We ran r2SCAN on Hf₃Zn₂In in P4/mmm, tetragonal ([001] axis strained uniaxially by -0.5%) and found that its calculated band gap is 0.00 eV. When InAl₂N₃ in Imm2, orthorhombic (+0.5% (010) biaxial strain) is calculated with vdW-DF-cx, the calculated band gap is 1.71 eV. We ran mTASK on GaAlN2 in Cm (+2.25% uniaxial strain along [100], other dimensions held) and found that its calculated band gap is 4.03 eV. We ran DSH on CaSc2HfO6 in R-3 and found that its calculated band gap is 8.08 eV. We ran GW (G0W0 from PBE) on Rb₂InBiBr₆ in R3, rhombohedral and found that its calculated band gap is 2.92 eV. We ran r2SCAN on monoclinic HfO2 in P21/c (+3% shear strain between [100] and [010]) and found that its calculated band gap is 4.59 eV. As measured, unstrained HfO2 (monoclinic, P21/c) has a band gap of 5.8 eV. When NaAlSe₂ in R3̄m, rhombohedral is calculated with HSE06, the calculated band gap is 2.45 eV. We ran HSE06 on potassium aluminate in Pna2₁, orthorhombic (at the lattice parameters of AgAlO₂) and found that its calculated band gap is 6.23 eV. When MoAg₈ in I4/mmm, tetragonal is calculated with HSE06, the calculated band gap is 0.00 eV. We ran HISS on ordered Mg₀.₂₅Hg₀.₇₅S₀.₅Se₀.₂₅Te₀.₂₅ in Cm, monoclinic and found that its calculated band gap is 0.79 eV. We ran HSEsol on CsMgAgTe₂ in Cmme, orthorhombic and found that its calculated band gap is 2.96 eV. We ran HISS+SOC on Ta₃WMo₂ in P4/mmm, tetragonal and found that its calculated band gap is 0.00 eV.